Computed values

With r2SCAN, we obtain for a Pt atom occupying a Ti lattice site (Pt_Ti) in tetragonal Ti2N (dititanium nitride) in P42/mnm (remark: not checked against measurements) a solution energy (against bulk Pt and bulk Ti) of 2.84 eV.
With PBE0-D3(BJ)/SMD//B3LYP-D4, we obtain for the aqueous HF + HCl etch step that breaks the Si-O bond of the SiO2 model cluster Si(OSiH3)2(OH)-OSiH3 (associative mechanism, 3 additional explicit waters, preformed etchant complex at 1 mol/L) (remark: this method missed its lab check) a Gibbs energy of the product complex relative to the separated reactants (25 °C) of 11.5 kJ/mol.
Calculations on a pair made of a substitutional N impurity and a lattice vacancy (N_Si–V_Si) in Si (silicon) (charge 0, spin 1/2, about Cs symmetry, nucleus: Si with 4 Si at 2.35 to 2.36 Å, 5.88 Å from the atom with the most spin) with HSE06 (remark: the isotropic part lacks core polarization) yield a principal ²⁹Si hyperfine value (smallest in size) of -10.1 MHz, a principal ²⁹Si hyperfine value (middle in size) of -10.5 MHz and a principal ²⁹Si hyperfine value (largest in size) of -15.5 MHz.
With TASK on r²SCAN geometries, we obtain for SnO2 (P42/mnm) heavily doped with S to 1.1×10²¹ cm⁻³ (2.08% substitution of O) (periodic array of neutral dopants, at the undoped r2SCAN lattice, site symmetry m, no spin-orbit coupling) (remark: not checked against measurements; another form is close in energy, and other methods may prefer it; the valence band edge is ill-defined) a theoretical mean energy of the impurity band in the gap (above the valence band edge) of 0.36 eV, a theoretical bottom of the impurity band in the gap (above the valence band edge) of 0.33 eV, a theoretical top of the impurity band in the gap (above the valence band edge) of 0.39 eV, a filling of the impurity band in the gap of 100 %, a share on S of the impurity band in the gap of 46 % and a share on S's neighbors of the impurity band in the gap of 3 %.
Calculations on the elementary step Al(C2H5)3* + TaF5* → Al(C2H5)3F* + TaF4* on Al-terminated Al3Ta(110) with optB88-vdW//rev-vdW-DF2 (remark: the same calculation in rev-vdW-DF2 missed its lab check; only an estimate, as no saddle converged; further bonds break past the saddle) yield an activation barrier from the separately adsorbed reactants of 0.12 eV.
With r²SCAN+rVV10, we obtain for the reaction [C4H9S]* + MoCp2H2 → H* + [C4H9S]MoH(C5H5)2 (MoCp2H2 = bis(cyclopentadienyl)dihydridomolybdenum) at a full inhibitor layer of butanethiol (bound by BuSH → C4H9S* + ½ H2; 5.6 per nm²) on bare TiN(100) slab (cell footprint 1.78 nm²) (remark: not checked against measurements; from a constrained structure, not a true saddle; the reference layer relaxed to a lower form) a transition-state energy (relative to the separated reactants) of 4.15 eV and an activation barrier (from the adsorbed state) of 4.54 eV.
With HSE06, we obtain for Ni5Al3 in Cmmm (with the a axis shorter than b) (remark: not checked against measurements; this method has a lower state, which isn't used) a ballistic conductance per area (across the (001) plane) of 0.597 ×10¹⁵ S/m², a ballistic conductance per area (across the (100) plane) of 0.682 ×10¹⁵ S/m², a ballistic conductance per area (across the (010) plane) of 0.445 ×10¹⁵ S/m², a ballistic conductance per area (across the (110) plane) of 0.592 ×10¹⁵ S/m², a ballistic conductance per area (across the (101) plane) of 0.607 ×10¹⁵ S/m² and a ballistic conductance per area (across the (011) plane) of 0.582 ×10¹⁵ S/m².
Calculations on a C atom occupying a La lattice site (C_La) in hexagonal lanthana (ground-state configuration in each charge state) with DD-r²SCAN (remark: not checked against measurements) yield a relaxation volume (charge +1, Fermi level at the valence band top) of 2.9 Å³, a relaxation volume (charge +1, Fermi level at the conduction band bottom) of 3.4 Å³, a slope of the formation energy with tensile biaxial strain in the (001) plane (charge +1, Fermi level at the valence band top) of 207 meV/%, a slope of the formation energy with tensile strain under uniaxial stress along [100] (charge +1, Fermi level at the valence band top, minimum over orientations) of 40 meV/% and a slope of the formation energy with tensile strain under uniaxial stress along [100] (charge +1, Fermi level at the valence band top, maximum over orientations) of 40 meV/%.